Simulation summary

When C7H4Cl2O (space group P21) is calculated with vdW-DF3-opt1, the computed smallest direct gap is 2.454 eV. When Al<sub>2</sub>In<sub>3</sub>N<sub>2</sub>As<sub>3</sub> (space group #160) (ε<sub>biax</sub> = +2.4% in the (0001) plane, all other strains zero) is calculated with r²SCAN, the computed band gap is 0.00 eV.